junction between ZnxCd1−xTe (x = 0.1875) and CdxMg1−xTe (x = 0.0625) (substrate: MgTe(001))
functional: HSE06+SOC
conduction band step from Zn0.1875Cd0.8125Te to Cd0.0625Mg0.9375Te: 0.842 eV
valence band step from Cd0.0625Mg0.9375Te to Zn0.1875Cd0.8125Te: 0.650 eV
theoretical bandgap of Zn0.1875Cd0.8125Te: 1.343 eV
theoretical bandgap of Cd0.0625Mg0.9375Te: 2.835 eV

cubic germanium(110)/tetragonal copper aluminum diselenide (110) heterointerface
functional: r²SCAN+rVV10 with HSE06 band edges
remark: not checked against measurements
valence band step from CuAlSe2 to Ge: 1.40 eV
conduction band step from CuAlSe2 to Ge: -0.24 eV

SiGe(100)–YCu2 interface
functional: r²SCAN with HSE06 band edges
remark: this method failed its lab check
φBn: 0.08 eV
φBp: 0.95 eV

antimony substituting for nitrogen at the Pd(001)/GaN(0001) interface, 0.71×10¹⁴ cm⁻²
functional: r²SCAN
remark: the reference site may not be converged; an idealized interface; this method failed its lab check on Si and Ge
ΔE_seg (GaN bulk → interface): -5.20 eV

Pnma TiSi(001) on Pnma Pt3Ge2(001)
functional: r²SCAN+rVV10
ideal work of separation (W_sep): 2.54 J/m^2
d_min (film–substrate): 2.33 Å
contact potential difference (CPD): -0.93 eV

Ba0.5Pb0.5Hf0.75Sn0.25O3/Sr0.5Ca0.5ZrO3 on Ba0.5Pb0.5Hf0.75Sn0.25O3(001)
functional: a dielectric-dependent hybrid+SOC
valence band step from Sr0.5Ca0.5ZrO3 to Ba0.5Pb0.5Hf0.75Sn0.25O3: 0.646 eV
theoretical bandgap of Ba0.5Pb0.5Hf0.75Sn0.25O3: 4.521 eV
theoretical bandgap of Sr0.5Ca0.5ZrO3: 5.932 eV

In2AsP(001)–PdCu interface
functional: r²SCAN
interface energy E_int: 0.11 J/m^2

diamond(111)–calcium monosilicide interface
functional: r²SCAN with HSE06 band edges
remark: this method failed its lab check
φBn: 4.00 eV
φBp: 1.30 eV

PbRh in contact with a-Al2O3
functional: r²SCAN
remark: a learned potential made the glass; this method failed a lab check: effective work function on HfO₂
effective work function (EWF): 4.235 eV

tetragonal bismuth oxytelluride (103)/cubic sodium bromide (100)
functional: r²SCAN+rVV10
ideal work of separation (W_sep): 0.50 J/m^2
d_min (film–substrate): 2.38 Å
interface dipole (ID): 0.20 eV

Ag(001) on TaN(110) (rock salt structure)
functional: r²SCAN+rVV10
interfacial spacing d: 2.17 Å

P4/mbm Hf3Ge2(110) on Cmcm Al2TiO5(010)
functional: r²SCAN+rVV10
remark: this method failed a lab check: work of separation
ideal work of separation (W_sep): 2.63 J/m^2

junction between aluminum phosphide and AlxGa1−xP (x = 0.125) (substrate: AlP(001))
functional: HSE06+SOC
conduction band step from AlP to Al0.125Ga0.875P: 0.484 eV
valence band step from Al0.125Ga0.875P to AlP: -0.553 eV
theoretical bandgap of AlP: 2.250 eV
theoretical bandgap of Al0.125Ga0.875P: 2.181 eV

gallium nitride (10-10)–nitinol interface
functional: r²SCAN with HSE06 band edges
remark: this method failed its lab check
φBn: 0.48 eV
φBp: 2.67 eV

WSTe/MoTeS heterobilayer
functional: r²SCAN+rVV10
remark: unreliable, as it has next to no gap
binding energy between the layers: 18.90 meV/Å^2
vdW gap width: 3.603 Å
interfacial dipole shift: -0.554 eV

gallium germanium telluride/bismuth triiodide heterobilayer
functional: r²SCAN+rVV10 with HSE06 band edges
remark: this method failed a lab check: barrier for holes
valence band step from GaGeTe to BiI3: -1.491 eV

B27-TiB(210)/hexagonal cadmium selenide (10-10)
functional: r²SCAN+rVV10
remark: this method failed a lab check: work of separation
ideal work of separation (W_sep): 1.38 J/m^2

tetragonal cadmium silicon arsenide (110)/tetragonal InGaP2(100) [zincblende (110)] heterointerface
functional: r²SCAN+rVV10 with dielectric-dependent hybrid r²SCAN band edges
remark: not checked against measurements
valence band step from InGaP2 to CdSiAs2: 0.19 eV
conduction band step from InGaP2 to CdSiAs2: -0.16 eV

monoclinic vanadium pentoxide (001)/cubic carbon(110)
functional: r²SCAN+rVV10
d_min (film–substrate): 1.39 Å

hexagonal Ti2AlC(0001)/cubic SrN2O6(111)
functional: r²SCAN+rVV10
d_min (film–substrate): 1.85 Å
interface dipole (ID): -0.72 eV

perovskite Ti3AlN(110)/monoclinic AlWO4(20-1)
functional: r²SCAN+rVV10
remark: this method failed a lab check: work of separation
ideal work of separation (W_sep): 3.25 J/m^2

F-43m GaP(110) on Fd-3m Ge(110)
functional: HSE
valence band step from Ge to GaP: -1.12 eV
experiment: the interface of Ge with GaP: valence band offset = 0.8 eV (in size, photoemission)

Pnma Ru2Si(010) on Pnma GdAlO3(001)
functional: r²SCAN+rVV10
remark: this method failed a lab check: work of separation
ideal work of separation (W_sep): 1.61 J/m^2

P21/c Pt5Se4(001) on F-43m BP(110)
functional: r²SCAN+rVV10
d_min (film–substrate): 2.08 Å
interface dipole (ID): -0.09 eV

hexagonal molybdenum monocarbide (10-10) on trirutile zinc antimonate (100)
functional: r²SCAN+rVV10 with HSE06 band edges
remark: this method failed a lab check: a barrier's change between two metals on one substrate
φBn: -0.27 eV
φBp: 3.08 eV

face-centered cubic silver(100) on tetragonal zinc gallium telluride (100)
functional: r²SCAN+rVV10 with HSE06 band edges
remark: this method failed a lab check: a barrier's change between two metals on one substrate
φBn: 0.79 eV
φBp: 0.75 eV

In0.1875Al0.8125N/In0.0625Al0.6875Ga0.25N on GaN(10−10)
functional: HSE06+SOC
conduction band step from In0.1875Al0.8125N to In0.0625Al0.6875Ga0.25N: 0.287 eV
theoretical bandgap of In0.0625Al0.6875Ga0.25N: 4.087 eV

cubic NiMnSb(100)/tetragonal MnIr(110)
functional: r²SCAN+rVV10
ideal work of separation (W_sep): 3.19 J/m^2
d_min (film–substrate): 2.29 Å
contact potential difference (CPD): -0.90 eV

Au(001) on LaScO3(001) (orthorhombic perovskite structure)
functional: r²SCAN+rVV10
interfacial spacing d: 2.23 Å

copper(111) on wurtzite-structured gallium nitride (10−10)
functional: r²SCAN+rVV10
interfacial spacing d: 2.06 Å

O-terminated diamond(110)–titanium interface
functional: r²SCAN with HSE06 band edges
remark: this method failed its lab check
φBn: 3.38 eV
φBp: 1.92 eV

crystalline Ru3W on amorphous HfO2
functional: r²SCAN
remark: a learned potential made the glass; this method failed its lab check
effective work function (EWF): 4.216 eV